Relaxed structures from a DFT study of the etch step (*N)2SiF2 + HF(g) + HF(g) → (*N)SiF3 + *NH + HF(g) (HF breaking the Si-N back bond, with a second HF as the proton's relay; once the site has reacted with 1 HF) on amorphous Si3N4 with 4.3 NH2 and 4.3 NH per nm²

They can include metastable forms, forms that only their symmetry keeps from distorting, and reference structures, such as a clean host or a free molecule. Many lattices were held, and may come from another functional. Learned potentials proposed many of the starting structures, and made any amorphous part.

A slab (4 F, 29 H, 45 N and 31 Si atoms), relaxed in r2SCAN+rVV10 with the first 39 atoms held:
109
Lattice="10.7284 0 0 0.5929 10.8538 0 0 0 25" pbc="T T F"
H 2.188 4.547 6
H 5.754 2.33 6.18
H 10.494 4.261 6.169
H 3.997 7.335 6.398
H 6.981 8.052 6.418
H 3.483 2.948 6.589
H 6.258 10.457 6.727
H 5.228 4.859 6.786
Si 1.007 4.577 6.898
H 1.956 8.568 7.009
H 10.335 1.802 7.179
N 3.734 6.919 7.282
Si 5.192 1.868 7.478
N 3.711 2.662 7.536
N 8.811 6.255 7.483
H 2.967 10.382 7.474
N 5.474 0.144 7.553
H 8.732 0.884 7.606
H 11.187 8.916 7.608
N 0.959 6.191 7.706
Si 7.428 7.49 7.714
N 8.138 0.096 7.828
Si 4.791 5.75 7.882
Si 2.231 7.385 7.867
N 10.335 8.554 8.019
N 1.193 3.546 8.275
Si 10.277 6.88 8.401
N 3.258 10.443 8.433
Si 10.619 2.415 8.501
N 6.178 6.616 8.522
Si 6.697 0.455 8.707
N 6.376 2.136 8.839
Si 2.889 3.427 8.774
Si 9.291 9.658 8.783
Si 8.696 4.95 8.914
N 7.897 8.588 8.904
N 9.094 3.269 8.985
N 3.942 4.813 9.137
N 2.371 7.853 9.543
Si 2.263 0.79 9.618
N 0.545 1.143 9.552
Si 3.495 9.257 9.631
Si 7.481 3.037 9.842
N 9.81 5.967 9.783
N 7.277 4.747 9.891
N 3.045 2.272 10.02
N 4.99 8.635 10.016
Si 6.649 8.924 10.048
Si 6.456 6.222 10.224
N 7.112 10.538 10.341
N 9.65 10.544 10.304
Si 3.984 5.104 10.813
N 3.422 10.554 10.807
Si 10.534 0.271 10.886
H 0.264 3.678 11.039
Si 1.996 7.074 11.127
N 7.055 7.612 11.107
N 5.049 6.293 11.247
N 2.401 5.371 11.414
N 7.725 2.443 11.466
Si 10.016 5.736 11.455
Si 8.433 10.342 11.506
Si 3.696 2.449 11.612
N 4.701 3.776 11.551
Si 4.733 7.948 11.639
N 0.963 9.684 11.597
N 10.275 4.035 11.666
N 0.404 7.034 11.737
N 4.749 1.243 12.203
N 10.525 1.382 12.24
Si 9.345 2.691 12.23
N 3.048 8.021 12.152
N 8.983 8.878 12.336
Si 4.377 10.702 12.264
H 5.168 4.003 12.427
Si 10.64 8.551 12.363
N 8.738 6.05 12.522
Si 6.426 1.747 12.578
Si 7.935 7.533 12.571
N 5.272 9.286 12.61
N 2.347 2.782 12.7
Si 2.149 9.396 12.813
N 7.389 0.373 12.894
Si 2.235 4.492 12.915
Si 1.302 1.486 13.24
N 2.329 0.019 13.294
H 8.567 5.496 13.37
H 5.664 9.087 13.525
F 1.003 4.928 13.814
H 8.111 10.767 13.785
N 6.153 2.783 13.891
F 3.443 4.936 13.868
N 0.854 8.791 13.866
N 9.055 2.942 13.98
N 7.084 7.623 14.061
H 6.682 3.595 14.222
H 8.539 2.145 14.36
H 5.263 2.708 14.362
H 9.994 2.885 14.434
H 8.507 3.863 14.351
H 7.01 6.713 14.522
H 1.015 8.001 14.484
H 10.797 9.837 14.642
H 7.479 8.276 14.728
N 0.771 1.905 14.822
F 7.757 4.869 14.757
F 10.227 10.531 15.11
H 0.221 1.172 15.272
H 1.503 2.215 15.45

A slab (2 F, 27 H, 45 N and 31 Si atoms), relaxed in r2SCAN+rVV10 with the first 39 atoms held:
105
Lattice="10.7284 0 0 0.5929 10.8538 0 0 0 25" pbc="T T F"
H 2.188 4.547 6
H 5.754 2.33 6.18
H 10.494 4.261 6.169
H 3.997 7.335 6.398
H 6.981 8.052 6.418
H 3.483 2.948 6.589
H 6.258 10.457 6.727
H 5.228 4.859 6.786
Si 1.007 4.577 6.898
H 1.956 8.568 7.009
H 10.335 1.802 7.179
N 3.734 6.919 7.282
Si 5.192 1.868 7.478
N 3.711 2.662 7.536
N 8.811 6.255 7.483
H 2.967 10.382 7.474
N 5.474 0.144 7.553
H 8.732 0.884 7.606
H 11.187 8.916 7.608
N 0.959 6.191 7.706
Si 7.428 7.49 7.714
N 8.138 0.096 7.828
Si 4.791 5.75 7.882
Si 2.231 7.385 7.867
N 10.335 8.554 8.019
N 1.193 3.546 8.275
Si 10.277 6.88 8.401
N 3.258 10.443 8.433
Si 10.619 2.415 8.501
N 6.178 6.616 8.522
Si 6.697 0.455 8.707
N 6.376 2.136 8.839
Si 2.889 3.427 8.774
Si 9.291 9.658 8.783
Si 8.696 4.95 8.914
N 7.897 8.588 8.904
N 9.094 3.269 8.985
N 3.942 4.813 9.137
N 2.371 7.853 9.543
Si 2.257 0.79 9.62
N 0.539 1.143 9.56
Si 3.496 9.258 9.629
Si 7.488 3.028 9.843
N 9.808 5.973 9.779
N 7.28 4.742 9.9
N 3.039 2.274 10.022
N 4.991 8.624 10.003
Si 6.65 8.92 10.048
Si 6.454 6.215 10.219
N 7.111 10.532 10.346
N 9.651 10.527 10.315
Si 3.976 5.114 10.813
N 3.434 10.557 10.801
Si 10.529 0.273 10.905
H 0.239 3.688 10.939
Si 1.989 7.095 11.132
N 7.073 7.597 11.101
N 5.053 6.297 11.257
N 7.736 2.411 11.45
N 2.398 5.387 11.417
Si 10.049 5.741 11.443
N 4.688 3.782 11.546
Si 8.435 10.33 11.515
Si 3.686 2.453 11.617
N 10.309 4.041 11.627
Si 4.713 7.959 11.627
N 0.968 9.693 11.614
N 0.398 7.054 11.734
N 3.05 8.037 12.15
N 4.75 1.256 12.213
N 10.511 1.392 12.255
Si 9.353 2.736 12.264
Si 4.373 10.71 12.263
H 5.174 4.005 12.411
Si 10.656 8.566 12.421
N 8.982 8.862 12.376
Si 6.438 1.741 12.547
N 8.783 6.041 12.552
Si 7.947 7.507 12.554
N 5.27 9.292 12.596
N 2.341 2.786 12.71
N 7.39 0.37 12.909
Si 2.218 4.495 12.909
Si 2.14 9.405 12.85
Si 1.282 1.489 13.245
H 8.595 5.305 13.229
N 2.339 0.034 13.295
H 5.817 9.154 13.441
H 7.898 10.662 13.745
N 6.185 2.82 13.848
F 0.999 4.952 13.818
N 8.991 3.255 13.874
F 3.434 4.94 13.868
N 0.878 8.796 13.876
N 7.029 7.646 14.024
H 6.856 3.513 14.141
H 6.3 6.957 14.181
H 5.299 2.864 14.325
H 8.516 2.557 14.437
H 9.869 3.459 14.352
H 1.017 8.062 14.559
N 0.756 1.898 14.829
H 7.607 7.687 14.855
H 10.771 1.283 15.203
H 1.504 1.973 15.508
